Calculated properties

Formula; Symmetry; System; Theory; Remark; Result; measured
rock-salt ScS; -; ε_biax = +1.5% in the (110) plane; r²SCAN; -; "density of states within about 0.2 eV of the Fermi level 0.526 states/eV per atom; mean Fermi velocity 7.242 10⁵ m/s; energy relative to the unstrained cell 4.335 meV/atom; mean in-plane stress, positive in tension 2.788 GPa"; -
LaCu2Si2; I4/mmm; -; GGA-PBE; -; density of states within about 0.2 eV of the Fermi level 0.287 states/eV per atom; -
MgLuIn3Tl3; P-4m2; -; PW91; -; density of states within about 0.2 eV of the Fermi level 0.515 states/eV per atom; -
Ga4PbSi; R3m; -; TPSS; -; density of states within about 0.2 eV of the Fermi level 0.419 states/eV per atom; -
BiSbTe3; Immm; -; GGA-PBE; -; density of states within about 0.2 eV of the Fermi level 0.668 states/eV per atom; -
AuAl; Fd-3m; on the lattice of LiAl; revPBE; -; "density of states within about 0.2 eV of the Fermi level 0.532 states/eV per atom; mean Fermi velocity 7.940 10⁵ m/s"; -
Ge3C; P2/m; ε_biax = -1.2% in the (001) plane; GGA-PBE; -; "density of states within about 0.2 eV of the Fermi level 0.175 states/eV per atom; energy relative to the unstrained cell 2.357 meV/atom; mean in-plane stress, positive in tension -1.706 GPa"; -
AgAuCu3Al5; Cm; -3% biaxial strain in the (100) plane; GGA-PBEsol; -; density of states within about 0.2 eV of the Fermi level 0.222 states/eV per atom; -
AgPd2Sn; F-43m; -; GGA-PBEsol; -; "density of states within about 0.2 eV of the Fermi level 0.386 states/eV per atom; mean Fermi velocity 9.409 10⁵ m/s"; -
Nb2TiC; P63/mmc; -; LDA; -; density of states within about 0.2 eV of the Fermi level 1.167 states/eV per atom; -
BaCo2ZrO6; P4/mmm; -; r²SCAN; doubtful; density of states within about 0.2 eV of the Fermi level 0.155 states/eV per atom; -
WN; P63mc; -3.6% biaxial strain in the (0001) plane; LDA; -; "density of states within about 0.2 eV of the Fermi level 0.586 states/eV per atom; mean Fermi velocity 4.461 10⁵ m/s"; -
AuTe2I; Pmma; strained +3% in shear between [010] and [100]; r2SCAN+rVV10; doubtful; density of states within about 0.2 eV of the Fermi level 0.102 states/eV per atom; -
L12 PtNi3; Pm-3m; -; GGA-PBE; -; "density of states within about 0.2 eV of the Fermi level 1.580 states/eV per atom; spin polarisation near the Fermi level -65.16 %; largest spin moment on one atom 0.709 μB"; -
ZrGa3; I4/mmm; lattice fixed to that of TiGa3; LDA; -; "density of states within about 0.2 eV of the Fermi level 0.274 states/eV per atom; mean Fermi velocity 7.273 10⁵ m/s"; -
ZrSbH3; Cmcm; -; GGA-PBEsol; -; density of states within about 0.2 eV of the Fermi level 0.236 states/eV per atom; -
NbP; Fm-3m; -; GGA-PBE; -; density of states within about 0.2 eV of the Fermi level 0.754 states/eV per atom; -
CoPd; R-3m; +2.25% strain applied along the [0001] axis; GGA-PBEsol; -; "density of states within about 0.2 eV of the Fermi level 1.171 states/eV per atom; mean Fermi velocity 3.420 10⁵ m/s; spin polarisation near the Fermi level -73.29 %; largest spin moment on one atom 1.976 μB"; unstrained CoPd (phase not stated): ordered moment 1.97 μB (for Co, neutron diffraction)
Ga3SbTe6; R3m; -; LDA; -; density of states within about 0.2 eV of the Fermi level 0.401 states/eV per atom; -
PtIn2; Fm-3m; -; LDA; -; "density of states within about 0.2 eV of the Fermi level 0.404 states/eV per atom; mean Fermi velocity 10.78 10⁵ m/s"; -
InGaNAs; Pmm2; ε_biax = -3% in the (100) plane; SCAN; -; density of states within about 0.2 eV of the Fermi level 0.131 states/eV per atom; -
ZrHfN2; P-6m2; -; r2SCAN+rVV10; -; density of states within about 0.2 eV of the Fermi level 0.255 states/eV per atom; -
TiNbMoSi6; P2; +0.75% biaxial strain in the (001) plane; GGA-PBEsol; -; "density of states within about 0.2 eV of the Fermi level 0.337 states/eV per atom; energy relative to the unstrained cell 2.039 meV/atom; mean in-plane stress, positive in tension 3.362 GPa"; -
MgB; P63/mmc; -; r2SCAN+rVV10; -; "density of states within about 0.2 eV of the Fermi level 0.221 states/eV per atom; mean Fermi velocity 11.21 10⁵ m/s"; -
Fe2Co2PtNi3; P4mm; -; GGA-PBEsol; -; "density of states within about 0.2 eV of the Fermi level 0.727 states/eV per atom; spin polarisation near the Fermi level -52.51 %; largest spin moment on one atom 2.884 μB"; -
L12 Ni3Si; -; lattice fixed to that of Ni3Ge; GGA-PBE; doubtful; density of states within about 0.2 eV of the Fermi level 0.509 states/eV per atom; -
TiRu; Pm-3m; lattice fixed to that of ScRu; revTPSS; -; "density of states within about 0.2 eV of the Fermi level 0.250 states/eV per atom; mean Fermi velocity 6.389 10⁵ m/s"; -
Sr2ZrRuO6; P4/mmm; -; SCAN; doubtful; "density of states within about 0.2 eV of the Fermi level 0.490 states/eV per atom; largest spin moment on one atom 0.000 μB"; -
AgCu2Sb; F-43m; at a pressure of 6 GPa; LDA; -; "density of states within about 0.2 eV of the Fermi level 0.317 states/eV per atom; mean Fermi velocity 6.236 10⁵ m/s"; -
Mn2Fe2CoNi3; P4mm; at 10 GPa; GGA-PBEsol; doubtful; "density of states within about 0.2 eV of the Fermi level 1.192 states/eV per atom; spin polarisation near the Fermi level 11.34 %"; -
B4N3As; Pmm2; ε_biax = -0.5% in the (100) plane; PBE+D4; -; density of states within about 0.2 eV of the Fermi level 0.037 states/eV per atom; -
Pd; Fm-3m; -; r²SCAN; -; "density of states within about 0.2 eV of the Fermi level 2.112 states/eV per atom; mean Fermi velocity 2.850 10⁵ m/s; Drude plasma energy (mean over directions) 7.109 eV; resistivity times mean free path, ρλ (mean over directions) 4.583 10⁻¹⁶ Ω m²"; plasma energy 5.67 eV (from infrared Drude fit, optical)